Calculated properties

At the HSE level, Pt in an interstitial position (Pt_i) in zinc blende GaAs in F-43m (charge +1, spin 1/2, about C1 symmetry, nucleus: As with 4 Ga at 2.41 to 2.47 Å, 3.93 Å from the atom with the most spin) shows an eQV_zz/h at the ⁷⁵As nucleus of 28.8 MHz, a quadrupolar asymmetry parameter ηQ of 0.35, a Voronoi spin population of the atom of 0.028 electrons, a s-orbital spin population in the atom's PAW sphere of 0.001 electrons and a spin-up minus spin-down p occupation in the atom's PAW sphere of 0.016 electrons.